Computed values

Q: What does HSE06 hybrid DFT give for CdAl2O4 (P21/m) (-2% biaxial strain in the (001) plane)?
A: The computed smallest direct gap is 4.080 eV.